DFT results

We ran PBEsol on IrPd (space group P4/mmm) and found that its density of states within about 0.4 eV of the Fermi level is 1.291 states/eV per atom and its energy of mixing from Pd and Ir in the Fm-3m structure is 180.8 meV/atom.

We ran PBEsol on Si-site Al (Al_Si) in ZnSiO₃ (space group R32, rhombohedral) (1 in 8) (remark: doubtful) and found that its net spin moment of the cell is 0.176 μB and its largest spin moment on one atom is 0.014 μB.

When the HgCd₂SeTe₂(11-20) surface (space group P3m1, trigonal) (9.0 Å film) is calculated with PBEsol+D3, the electron affinity is 4.20 eV.

We ran PBE on the ordered Hf₀.₅Ti₀.₅Si(010) surface (space group Pmc2₁, orthorhombic) (10.3 Å film) and found that its surface energy is 2.35 J/m2.

When Ga₃In₂ScN₆ (space group Cm, monoclinic) is calculated with PBE, the mean electron mass is 0.14 m_e.

We ran LDA on the (10-10) surface of MoB2 (space group P63/mmc) (5.0 Å film) and found that its density of states within about 0.2 eV of the Fermi level is 0.472 states/eV per atom.

When the ordered In₀.₇₅Ga₀.₂₅Te(010) surface (space group P-1, triclinic) (13.9 Å film) is calculated with r²SCAN, the work function is 4.17 eV.

We ran PBE+D3(BJ) on an atomically thin sheet of Zr₂Hf₂S₅Se₃ (space group Cm, monoclinic) (1 layer) and found that its cleavage energy is 0.41 J/m2.

We ran SevenNet-l3i5 (machine-learned potential) on O-site N (N_O) (site 4 of 4) in Ta₂MgO₆ (space group Pmn2₁, orthorhombic) (1 in 24) and found that its substitution energy is 4.92 eV.

When Al₆Sb₄AsP (space group C222, orthorhombic) is calculated with PBE, the mean electron mass is 0.13 m_e.

We ran PBE on a (100) surface slab of TiO₂ (about 14 Å thick, with S for the outermost O) (remark: doubtful: the gap is so narrow that the bands may be crossed or inverted) and found that its computed smallest direct gap is 0.152 eV.

When VMoCoNi3 (space group C2) is calculated with revPBE, the volume is 12.1 Å³/atom.